Simulation summary

With r2SCAN, we obtain for Cu2Ga2TeS3 (C2) a 1D u_rms(Cu) at 298 K of 0.121 Å, a 1D u_rms(Ga) at 298 K of 0.094 Å, a 1D u_rms(Te) at 298 K of 0.090 Å and a 1D u_rms(S) at 298 K of 0.091 Å.
With r2SCAN+rVV10, we obtain for CsICl2 (R-3m) a 1D u_rms(Cs) at 298 K of 0.174 Å, a 1D u_rms(I) at 298 K of 0.146 Å and a 1D u_rms(Cl) at 298 K of 0.172 Å.
With r2SCAN+U+rVV10, we obtain for CsFeI3 (C2/c) a 1D u_rms(Cs) at 298 K of 0.200 Å, a 1D u_rms(Fe) at 298 K of 0.153 Å and a 1D u_rms(I) at 298 K of 0.161 Å.
Calculations on Ca4SnS5 (I4) with r2SCAN yield a 1D u_rms(Ca) at 298 K of 0.096 Å, a 1D u_rms(Sn) at 298 K of 0.108 Å and a 1D u_rms(S) at 298 K of 0.097 Å.